Calculated properties

1. Ta-Nb-Mo-W compound Ta2Nb4MoW5 [Cm]: PET-MAD-S 1.6 (machine-learned potential) excess enthalpy over a mechanical mixture of P2/m TaNb2Mo3 and P2/m TaNb2W3 0.313 meV per atom